First-principles data

Task: estimate the r²SCAN with HSE06 band edges result for the O self-interstitial in LiNbO3-type TiMgO₃ (in the growth that favours it most) (remark: further charges may be stable).
Answer: formation energy at the VBM for charge state +3 -0.15 eV and formation energy at the VBM for charge state +2 0.89 eV

Q: What does r²SCAN with HSE06 band edges give for Ti-site Nb in pseudobrookite-type TiAl₂O₅ (in the growth that favours it most) (remark: further charges may be stable)?
A: The formation energy at the VBM for charge state +1 is -3.02 eV.